First-principles data

## Nb2CN in Imm2, no. 44, (100) facet, 7.4 Å thin film
r2SCAN meta-GGA results
average nearest-neighbour interatomic distance: 2.134 Å
film thickness (nucleus to nucleus): 5.784 Å
separation of the closest pair of atoms: 2.008 Å

## intermetallic Au3AgIn in P3m1, no. 156, (11-20) facet, 4.6 Å thin film
DFT (PBE) results
average nearest-neighbour interatomic distance: 2.814 Å
film thickness (nucleus to nucleus): 2.817 Å
separation of the closest pair of atoms: 2.803 Å